DFT results

At the GW (G₀W₀@r2SCAN) level, antifluorite dimagnesium carbide shows a calculated minimum direct energy gap of 2.438 eV.
At the HISS+SOC level, the (1 0 0) surface of BaBiS₂F in P4/nmm (10.5 Å film) shows a calculated minimum direct energy gap of 0.534 eV.
At the HSE06 level, HgZn₄S₂Te₃ in R3m shows a calculated minimum direct energy gap of 0.268 eV.
At the HSE06 level, CsTiSeS₂ in P-1 shows a calculated minimum direct energy gap of 1.857 eV.
According to HSE12, the (0 1 0) surface of Rb₂Se₅ in C2/m (8.5 Å film) has a calculated minimum direct energy gap of 2.078 eV.
At the PBEsol level, the (1 0 0) surface of Ba₂InO₃F in P4/nmm (8.3 Å film) shows a calculated minimum direct energy gap of 1.841 eV.
At the HISS+SOC level, a slab model of the (010) surface of Rb₂AgNbS₄ (about 14 Å thick, with Te for the outermost S) shows a calculated minimum direct energy gap of 2.147 eV.
At the MS0 level, the (100) surface of ScIn2AlN4 in I-4 (12.0 Å film) shows a calculated minimum direct energy gap of 0.325 eV.